First-principles data

Ag2CuSn (space group P3m1), at p = 5 GPa by r²SCAN+rVV10 => mean density of states in a window of roughly ±0.2 eV centred on EF 0.323 states/eV per atom
CdIn2Se2Te2 (space group C2), ε_[100] = -1.5%, uniaxial by PBEsol+D3(BJ) => hole effective mass (harmonic mean over directions) 0.116 m_e, strain energy 1.325 meV per atom, uniaxial tensile stress (negative in compression) -0.955 GPa